Calculated properties

Task: estimate the r2SCAN result for orthorhombic MnAl6.
Answer: net moment 0.00 μB per atom

Q: What does r2SCAN+U give for W(PO4)F in #15?
A: The net moment is 0.00 μB per atom.

Task: estimate the r2SCAN result for V2CoRh3 in #65.
Answer: net moment 0.04 μB per atom

Q: What does r2SCAN+rVV10 give for AgNpI6 in #12?
A: The net moment is 0.00 μB per atom.